First-principles data

[PBE+U] Y2FeAlO6 (Fm-3m), at 10 GPa: magnetic moment = 0.5 μB per atom
[LDA] hexagonal intermetallic NbCo2 (P6_422), at 4.5 GPa: magnetic moment = 0.1 μB per atom
[GGA-PBEsol] orthorhombic intermetallic Co5Cu3 (Fmm2), -1.5% biaxial strain in the (010) plane: magnetic moment = 1.0 μB per atom
[GGA-PBE] MnNiAl (P63/mmc), -1% uniaxial strain along [1-100]: magnetic moment = 1.1 μB per atom
[GGA-PBEsol] orthorhombic MgTiPBr (Pmm2): magnetic moment = 0.5 μB per atom
[LDA] trigonal VSnS4 (vanadium tin sulfide) (P-3m1), on the lattice of VSnSe4: magnetic moment = 0.2 μB per atom
[PW91] hexagonal intermetallic Co3Au3Sn2 (P-6m2): magnetic moment = 0.4 μB per atom
[r²SCAN] BaVO2S (Pmm2), +2.25% uniaxial strain along [010]: magnetic moment = 0.2 μB per atom
[LDA (VWN)] trigonal ZrVO4 (zirconium vanadium oxide) (P-3m1): magnetic moment = 0.2 μB per atom
[r²SCAN] Cr4S3OBr4, sheet, +2% biaxial strain in its plane: magnetic moment = 1.0 μB per atom
[GGA-PBE] T′-Pr2CuO4 (I4/mmm), +2.4% biaxial strain in the (001) plane, other dimensions held: magnetic moment = 0.5 μB per atom
[WC] orthorhombic intermetallic Mn2CoNi (Pmmm), +1.5% biaxial strain in the (100) plane: magnetic moment = 0.2 μB per atom
[r²SCAN] orthorhombic SnCoVO4 (tin cobalt vanadium oxide) (Imma): magnetic moment = 0.0 μB per atom
[GGA-PBEsol] rhombohedral Bi2RuFeO6 (bismuth ruthenium iron oxide) (R3), +6.75% shear strain between [1-100] and [0001]: magnetic moment = 0.4 μB per atom
[GGA-PBE] cubic intermetallic NiPt2 (Fm-3m): magnetic moment = 0.6 μB per atom
[PBE+U] monoclinic SrNi4O7 (strontium nickel oxide) (C2/c): magnetic moment = 0.0 μB per atom